First-principles data

- MgSbSe2I [C2/m], (100) surface, 13.2 Å film: HSE06 ionization energy 5.91 eV